Calculated properties

VTi2N3 (P-3m1), double counting: following, bands: r2scan, kelvin: 600, wavelength: 633
functional: r2SCAN+DMFT at 600 K with no U on the anions
calculated paramagnetic-state gap in the dynamical mean-field theory calculation of optical properties: 0.0 eV
DMFT-calculated reflectivity R at λ = 633 nm: 63 %
α(633 nm) from DMFT: 58.9 per μm
ratio of DMFT to DFT optical spectral weight up to 0.5 eV: 58 %
fraction of incident solar energy absorbed by the flat metal surface in DMFT: 39 %
DMFT-calculated visible light transmission (VLT) through a 10 nm layer: 54 %

marcasite-type NiSb2, double counting: fixed, kelvin: 600, wavelength: 633
functional: r2SCAN+DMFT at 600 K with no U on the anions and a fixed double counting
calculated paramagnetic-state gap in the dynamical mean-field theory calculation of optical properties: 0.0 eV
DMFT-calculated reflectivity R at λ = 633 nm: 64 %
α(633 nm) from DMFT: 87.3 per μm
ratio of DMFT to DFT optical spectral weight up to 0.5 eV: 107 %
fraction of incident solar energy absorbed by the flat metal surface in DMFT: 36 %
visible light transmittance of a 10 nm metal film (DMFT): 14 %

FeDyB4 (Cmmm), double counting: fixed, bands: r2scan, kelvin: 600, wavelength: 5000
functional: r2SCAN+DMFT at 600 K with a fixed double counting
remark: 4f levels left out
calculated paramagnetic-state gap in the dynamical mean-field theory calculation of optical properties: 0.0 eV
DMFT-calculated reflectivity R at λ = 5000 nm: 84 %
α(5000 nm) from DMFT: 25.1 per μm
ratio of DMFT to DFT optical spectral weight up to 0.5 eV: 95 %
α_sol (flat surface, DMFT): 53 %
visible light transmittance of a 10 nm metal film (DMFT): 30 %

VBaO3 (P63/mmc), double counting: following, bands: r2scan, kelvin: 600, wavelength: 5000
functional: r2SCAN+DMFT at 600 K with no U on the anions
calculated paramagnetic-state gap in the dynamical mean-field theory calculation of optical properties: 0.0 eV
DMFT-calculated reflectivity R at λ = 5000 nm: 83 %
α(5000 nm) from DMFT: 20.7 per μm
ratio of DMFT to DFT optical spectral weight up to 0.5 eV: 78 %
α_sol (flat surface, DMFT): 77 %
visible light transmittance of a 10 nm metal film (DMFT): 90 %

MnLaTe4 (P4/nmm), double counting: following, kelvin: 600, wavelength: 633
functional: r2SCAN+DMFT at 600 K with no U on the anions
calculated paramagnetic-state gap in the dynamical mean-field theory calculation of optical properties: 0.0 eV
DMFT-calculated reflectivity R at λ = 633 nm: 48 %
α(633 nm) from DMFT: 18.1 per μm
ratio of DMFT to DFT optical spectral weight up to 0.5 eV: 94 %
fraction of incident solar energy absorbed by the flat metal surface in DMFT: 50 %
visible light transmittance of a 10 nm metal film (DMFT): 76 %

GaFe5Ca3As6 (P1), double counting: fixed, bands: r2scan, kelvin: 600, wavelength: 5000
functional: r2SCAN+DMFT at 600 K with no U on the anions and a fixed double counting
remark: as a metal, which may be false
calculated paramagnetic-state gap in the dynamical mean-field theory calculation of optical properties: 0.0 eV
DMFT-calculated reflectivity R at λ = 5000 nm: 77 %
α(5000 nm) from DMFT: 19.2 per μm
ratio of DMFT to DFT optical spectral weight up to 0.5 eV: 83 %
α_sol (flat surface, DMFT): 53 %
visible light transmittance of a 10 nm metal film (DMFT): 39 %

MnHf (Pm-3m), double counting: fixed, bands: r2scan, kelvin: 600, wavelength: 5000
functional: r2SCAN+DMFT at 600 K with a fixed double counting
calculated paramagnetic-state gap in the dynamical mean-field theory calculation of optical properties: 0.0 eV
DMFT-calculated reflectivity R at λ = 5000 nm: 94 %
α_sol (flat surface, DMFT): 44 %

Mg4Ti5N9 (C2/m), double counting: following, bands: r2scan, kelvin: 600, wavelength: 5000
functional: r2SCAN+DMFT at 600 K with no U on the anions
calculated paramagnetic-state gap in the dynamical mean-field theory calculation of optical properties: 0.0 eV
DMFT-calculated reflectivity R at λ = 5000 nm: 87 %
α_sol (flat surface, DMFT): 72 %
visible light transmittance of a 10 nm metal film (DMFT): 65 %